r2SCAN run on cubic MoC finished: D_calc = 8.65 g/cm^3, formation energy with respect to competing phases = 319 meV per atom, atomization energy per atom = 6.46 eV/atom, Fermi-level density of states = 0.58 per eV per atom [measured: density 9.15 g/cm³ (fcc)]